Computed values

| crystal | system | method | result |
|---|---|---|---|
| gaseous GeBr3I | name: tribromoiodogermane | ωB97M-V//ωB97X-D3(BJ) | Br 4p weight in the excess-electron MO of the relaxed anion 35 %; Ge 4s weight in the excess-electron MO of the relaxed anion 29 %; I 5p weight in the excess-electron MO of the relaxed anion 28 %; Ge 4p weight in the excess-electron MO of the relaxed anion 4 %; root-mean-square radius of the excess electron's orbital at the optimized anion geometry 2.7 Å |
| gaseous PbBr3 | name: lead tribromide | ωB97M-V//ωB97X-D3(BJ) | Br 4p weight in the excess-electron MO of the relaxed anion 67 %; Pb 6s weight in the excess-electron MO of the relaxed anion 18 %; Pb 6p weight in the excess-electron MO of the relaxed anion 13 %; root-mean-square radius of the excess electron's orbital at the optimized anion geometry 2.6 Å |
| gaseous GaBr2 | name: gallium dibromide | ωB97M-V//ωB97X-D3(BJ) | Br 4p weight in the excess-electron MO of the relaxed anion 47 %; Ga 4s weight in the excess-electron MO of the relaxed anion 36 %; Ga 4p weight in the excess-electron MO of the relaxed anion 13 %; root-mean-square radius of the excess electron's orbital at the optimized anion geometry 2.3 Å |